Ir2Cu (I4/mcm, #140) | PBE | N(E) within ~0.2 eV of EF 1.383 states/eV per atom